First-principles data

Ta₄Mo (R3̄m)
functional: EAM (force field)
elastic constant C44: 69.93 GPa
Poisson's ratio (Hill average): 0.330
longitudinal speed of sound in a polycrystal: 4.436 km/s
transverse speed of sound in a polycrystal: 2.232 km/s
elastic Debye temperature: 287.2 K

HfPt₂Ni (P4/mmm)
functional: LAK
density of states within about 0.2 eV of the Fermi level: 0.158 states/eV per atom
mean Fermi velocity: 3.652 10⁵ m/s

Y₄In₂O (I4/mmm)
functional: MACE-MPA-0 (machine-learned potential)
volume: 25 Å³ per atom

Ca2Au3Si (R-3m)
functional: vdW-DF2
energy of formation: -0.6 eV per atom

SrAuSn₂Si (I4mm)
functional: rev-vdW-DF2
lowest optical phonon at the zone centre (negative if imaginary): 54.80 cm⁻¹

Ga₃Al₃P₄Sb₂ (Pmm2)
functional: AM05
remark: doubtful
mean electron mass: 0.32 electron masses

Cu₂GaGe₃ (P4̄m2)
functional: HSE06
density of states within about 0.2 eV of the Fermi level: 0.296 states/eV per atom

Bi₄O₂S₂TeSe (Cm)
functional: HSE06+D3(BJ)
volume: 23 Å³ per atom

RhNi2Ag3 (P4/mmm), on the lattice of RhNi2Zn3
functional: r²SCAN+rVV10
net moment: 0.3 μB per atom

BaMoAsO₆ (P312)
functional: r²SCAN+SOC
net moment: 0.1 μB per atom

Pd2NiAl3 (P4/mmm)
functional: PBEsol
resistivity at 300 K: 8 μΩ cm

ZnRh3 (I4/mmm)
functional: LDA
volume: 13 Å³ per atom